Calculated properties

compound	case	theory	Q_Bader(Bi), q = +1 [e]	Q_Bader(Bi), q = 0 [e]	Q_Bader(Bi), q = -1 [e]
zinc-blende SZn	bismuth substituting for zinc (BiZn)	DFT-r2SCAN	1.32	0.94	0.57